{"formula": "ordered Pd3PtGe0.5Si3.5", "sg": "Pm", "xc": "DFT (PBEsol)", "average distance d_avg from Pt to the 10 nearest atoms [angstrom]": 2.665, "average distance d_avg from Pd to the 10 nearest atoms [angstrom]": 2.662}